Computed values

Crystal, Space group, Method, Remark, Result
Sm2ReO5, P4/n, HSE06, 4f levels left out, calculated energy band gap 2.02 eV
TiRuAs, Pnma, r2SCAN, -, 4p orbital population per As atom (occupied states) 3.6; band center ε_4p − EF of occupied As states -5.04 eV
Sc3MgZn8, P3m1, r2SCAN, -, unscreened plasma energy of the conduction electrons 3.06 eV; unscreened plasma energy (minimum over polarisation directions) 2.44 eV; energy of the lowest plasmon mode 13.03 eV; −ε′/ε″ (633 nm) 0.49; αs (opaque sample) 36 %; T_vis of a 10 nm film 26 %
orthorhombic CuNd2KS4, "Cmcm, no. 63", r2SCAN, -, me* 0.64 m_e
orthorhombic W5V6Ta, "Immm, no. 71", r2SCAN, -, PDOS(EF) of tantalum 5d orbitals per eV per atom of Ta 1.00; PDOS(EF) of vanadium 3d orbitals per eV per atom of V 1.01; PDOS(EF) of tungsten 5d orbitals per eV per atom of W 0.60
rhombohedral calcium orthotellurate, "R3, no. 146", r2SCAN, -, hole effective mass mh* in the (001) plane 4.0 m_e; c-axis hole effective mass 10 m_e
Ca6P3N, R-3, r²SCAN+rVV10, -, Vzz(P) -1.63 ×10²¹ V/m²; asymmetry parameter η of the P EFG tensor 0.92
orthorhombic RuFeSr4O8, "Cmmm, no. 65", r²SCAN+U, -, elastic stiffness constant C44 66.4 GPa; elastic stiffness constant C55 84.2 GPa; elastic stiffness constant C66 67.9 GPa
orthorhombic Sn3CuAs4, "Pmn21, no. 31", r²SCAN+rVV10, -, mean Bader atomic volume of copper 16.2 Å3; mean Bader atomic volume of tin 25.8 Å3; mean Bader atomic volume of arsenic 29.1 Å3
orthorhombic Cd2PdLa, "Cmcm, no. 63", r2SCAN, -, mean Bader atomic volume of lanthanum 23.4 Å3; mean Bader atomic volume of palladium 22.4 Å3; mean Bader atomic volume of cadmium 23.6 Å3
rhombohedral PuHI2, "R3m, no. 160", r²SCAN+rVV10, -, K/μ 1.56; P-wave velocity VP 2.51 km s⁻¹; sound velocity vT (shear mode) 1.47 km s⁻¹; mean acoustic wave velocity 1.63 km s⁻¹; ΘD 160 K; minimum lattice contribution to the thermal conductivity 0.33 W/(m·K)
monoclinic FeGeF4, "C2/c, no. 15", r²SCAN+U+rVV10, -, elastic stiffness constant C46 -7.9 GPa